Computed values

compound  space group  system  method  remark  magnetization M [μB/atom]
Ru<sub>2</sub>Mn  P-3m1  -  LDA  not the ground state  0.6
1T-vanadium diselenide  -  1 GPa  AM05+SOC  -  0.2